[DFT-r2SCAN] Hf₂ZnN(0001) in P6₃/mmc, No. 194: surface energy per unit area = 1.88 J/m2
[DFT-r2SCAN] LiCa₃OsO₆(10-14) in R-3c, No. 167: surface energy per unit area = 1.34 J/m2
[r2SCAN+rVV10] KGe₃Te₄(111) in Cmmm, No. 65 (remark: perhaps lowered by a distortion): surface energy per unit area = 0.16 J/m2
[DFT-r2SCAN] Ag₂CdSnSeS₃(010) in Pc, No. 7: surface energy per unit area = 0.25 J/m2
[DFT-r2SCAN] La₂Au₃Ge(102) in Fmmm, No. 69: surface energy per unit area = 0.87 J/m2
[DFT-r2SCAN] Fe₄RhAl₂(0001) in R-3m, No. 166: surface energy per unit area = 2.26 J/m2
[DFT-r2SCAN] Fe₅Al₃(110) in Im-3m, No. 229: surface energy per unit area = 1.91 J/m2
[r2SCAN+rVV10] corundum-type titanium(III) oxide(11-20) in R-3c, No. 167: surface energy per unit area = 1.68 J/m2